AM05 gives cubic CaSiO3 perovskite (Pm-3m) (-1.5% (001) biaxial strain) a theoretical direct band gap of 5.118 eV.
rVV10 gives C4H12F4O2S2Sn2 (P-1) (P = 4.5 GPa) a theoretical direct band gap of 3.773 eV.